1. TiRhPtAl (#119): DFT-HSE06 c33 355.1 GPa, c44 97.20 GPa, Poisson's ratio (Hill) 0.305, longitudinal sound speed in the polycrystalline material 5.705 km s⁻¹, shear sound speed (polycrystalline) 3.021 km s⁻¹, Debye temperature from elastic constants 413.9 K
2. Sc3Bi2 (R-3m): DFT-HSE06 (remark: without LO-TO splitting) highest phonon wavenumber at q = 0 (without LO–TO splitting) 263 cm^-1
3. LaAuGe2 (#166): DFT-r2SCAN density ρ 9.086 g cm⁻³, mean NN distance 2.759 angstrom, length of lattice vector a 4.286 angstrom, c-axis length 16.58 angstrom, average Au-site bond length (6 nearest neighbors) 2.662 angstrom
4. MoAuSe4 (#10): r2SCAN+rVV10 density of states N(E) averaged over approximately EF ± 0.4 eV 0.464 states/eV per atom
5. K2GaO2F (#164): DFT-HSE06 CBM effective mass 0.40 m_e
6. InSeH (#1): r2SCAN+D3(BJ) average volume per atom 24.7 Å^3/atom
7. ZrTaNb2 (#225): PET-OMAD-S (machine-learned potential) average volume per atom 18.4 Å^3/atom
8. ordered In1.5Al0.5S3 (#8): HSE06+D3 length of lattice vector a 6.582 angstrom, cell length b 3.755 angstrom, c-axis length 18.56 angstrom, density ρ 4.110 g cm⁻³, mean NN distance 2.416 angstrom, β angle of the conventional unit cell 96.67 °